BAlAsSb (#160) by PET-OMat-S (machine-learned potential) → compression modulus 76 GPa
Zr4CN3 (#221), pressurized to 7.5 GPa by DFT (LDA) → density of electronic states g(E) within roughly 0.2 eV on either side of the Fermi level 0.281 states/eV per atom
413 MAX phase Ti4AlN3, biaxial ε∥ = -1.6%, (0001) plane by DFT (PBEsol) → strain component in the direction normal to (0001) 0.943 %
Fe3PdPtNi (#156) by MACE-MPA-0 (machine-learned potential) → lowest optical-branch frequency at the BZ center (negative for an imaginary mode) 83.23 cm-1